DFT results

formula, space group, system, theory, calculated occupied-unoccupied gap [eV], total magnetic moment per cell [Bohr magnetons], maximum local spin moment [Bohr magnetons]
MgZn3S4, P-43m, "Bi substituting for S, 1 in 16", HSE06, 1.134, 1, 0.357